DFT results

Compound; Symmetry; System; Method; Remark; Result
LaMg3Sb3; R-3; -; r2SCAN+rVV10 and r2SCAN; -; polaron mass for electrons 0.60 m_0
Cu3SbS3; P212121; -; DFT (r2SCAN); -; polaron mass for electrons 0.89 m_0
ZrMoMn; Imma; -; DFT (r2SCAN); -; Weiss constant θ -69 K
Hf3O3N2; Cm; O monovacancy, Wyck. 2a, frac. coords. 0.81 0 0.32, most defect-favoring growth limit; r2SCAN with HSE06 band edges; further charges may be stable; E_form (EF at midgap) 1.50 eV